DFT results

Formula	Symmetry	Case	Theory	Result
cubic FeBaO$_{3}$	Pm$\bar{3}$m	-	PBEsol+DMFT	largest lasting moment of a d shell in the paramagnet 3.811 μB; largest instantaneous moment of a d shell 3.967 μB
AlRh$_{3}$Gd$_{2}$	R$\bar{3}$m	P = 7.5 GPa	PBEsol+DMFT	largest lasting moment of a d shell in the paramagnet 0.040 μB; largest instantaneous moment of a d shell 1.180 μB; mass enhancement of the quasiparticles 1.046